Computed values

At the HSE06 level, Y2SnS4 (space group C2/m) shows a volume of 26.6 Å³/atom.